Computed values

Compound & Space group & System & Method & Result \\
\hline
Ga3AlPN3 & Pm & uniaxial strain ε = +1.6% along [100] & DFT (PBEsol) & computed band gap 0.00 eV \\
Ti6Nb4CoPd & I4/mmm & +1.5% biaxial strain in the (110) plane, other dimensions held & DFT (PBEsol) & mean distance to the nearest neighbour 2.746 Å; shortest distance from Pd to its first shell of neighbours 2.694 Å; longest distance from Pd to its first shell of neighbours 2.694 Å \\
RhIn2 & Cmc2_1 & uniaxial strain ε = +3% along [001] & WC & computed band gap 0.00 eV \\
InGaBSb3 & Cc & - & HSE06 hybrid DFT & computed smallest direct gap 1.011 eV; hole mass (harmonic mean over directions) 0.156 m_e \\